* In2Sc3N5 in I4/mmm: DFT-PBEsol Θ_D (elastic) 660.8 K
* Mo3C2P in R32, neutral Mo vacancy, 24-atom cell: DFT-PBEsol DOS near E_F (about ±0.4 eV) 0.400 states/eV per atom
* In3PAsSb(010) surface in Cm, t_film = 6.5 Å: SCAN ionization energy 5.05 eV
* Zn3CuNi2 in P4/mmm: DFT-PBEsol DOS near E_F (about ±0.2 eV) 0.354 states/eV per atom, modulus of rigidity (Hill average) 50.88 GPa, Hill Young's modulus E_H 137.7 GPa, elastic stiffness constant C11 221.5 GPa, elastic stiffness constant C12 101.1 GPa, elastic stiffness constant C13 149.4 GPa
* TiSiN2O(010) surface in Cc, t_film = 11.6 Å: DFT-HSE06 calculated minimum direct energy gap 3.063 eV
* 1T-tin disulfide, P at the S position (P_S), 1 of 18 replaced: PBE+D3(BJ) a 3.692 angstrom, unit cell dimension c 5.554 angstrom, doped-site bond distance d_avg, averaged over the 3 nearest neighbours 2.593 angstrom, relative change in volume per atom -2.566 %
* GaLu3O6 in R-3: DFT-PBEsol hole conductivity effective mass (directional harmonic mean) 1.947 m_e, modulus of rigidity (Hill average) 68.92 GPa, Hill Young's modulus E_H 181.9 GPa, elastic stiffness constant C11 282.9 GPa, elastic stiffness constant C12 109.9 GPa, elastic stiffness constant C13 128.5 GPa
* B1 aluminum nitride(001) surface, t_film = 10.1 Å: DFT-PBE electron affinity 1.42 eV [observed: AlN (P63mc): electron affinity 1.9 eV]
* AlGa5N4P2 in Cm: DFT-PBE formation energy from the elements -0.37 eV/atom
* silver (Ag) in R-3m: DFT-PBEsol a 2.870 angstrom, unit cell dimension c 21.03 angstrom, ρ 10.74 g/cm3, mean distance to the closest neighbouring atom 2.863 angstrom, minimum nearest-neighbour distance 2.863 angstrom [observed: Ag (phase not stated): density 10.5 g/cm³ (293 K, cubic)]
* Zn2SSe in R3m, neutral Zn vacancy (V_Zn) (next to 3 S and 1 Se), relative to the pure elements, supercell of 28 atoms: DFT-PBEsol E_f 3.58 eV
* GeSi2N4 in Pm, In substituting for Ge (site 2 of 2), 1 in 4: MACE-MPA-0 (machine-learned potential) ΔE_sub 3.24 eV
* L11 PtPd in R-3m, (11-20) surface, 9.6 Å film: DFT (LDA) (remark: doubtful: it includes the strain energy of another functional's geometry) surface energy 2.40 J/m2
* AlIn2P3(010) surface in Imm2, t_film = 12.2 Å: HSE06@PBE ionization energy 5.70 eV
* titanium orthosilicate (TiSiO4) in Cmmm, (100) surface, t_film = 12.6 Å: DFT-PBE ionization energy 7.57 eV
* 2H-molybdenum disulfide in P63/mmc, I at the S position (I_S), +1% (0001) epitaxial strain, dopant fraction 1/16: DFT (LDA) calculated widest gap in the density of states around E_F 0.324 eV, calculated energy gap between occupied and unoccupied states 0.000 eV
* chalcopyrite ZnGeP2 in I-42d, neutral P-on-Ge antisite, 32-atom cell, from the pure elements: PET-OMat-S+D3(BJ) (machine-learned potential) E_f 0.84 eV
* GaInSe2 in P-3m1, Pb at the In position (Pb_In), biaxial ε_∥ = -1.2% on (0001), 12.5% Pb: PBE0 (remark: doubtful) net spin magnetic moment per cell 0.001 μ_B, largest on-site spin moment 0.000 μ_B
* MgSiTe3 in R3m, sheet, 2 layers: DFT-r2SCAN (remark: doubtful) work function 4.91 eV
* Ga4Se3S in Cm, sheet, 4 layers: PBEsol+D3 (remark: doubtful) electron affinity 3.91 eV
* CSi2N4 in P21/m, (010) surface, 6.9 Å film: HSE06@PBE ionization energy 6.06 eV
* Ru4GeSi3 in R3, Ir at the Ru position (Ir_Ru) (next to 1 Ge, 6 Ru and 6 Si), 1 of 16 replaced: rev-vdW-DF2 calculated energy gap between occupied and unoccupied states 0.000 eV
* YLuO3 in P2/m: SevenNet-l3i5 (machine-learned potential) Θ_D (elastic) 321.3 K
* SnPdCu2 in P21/m: MACE-MPA-0 (machine-learned potential) formation energy from the elements -0.20 eV/atom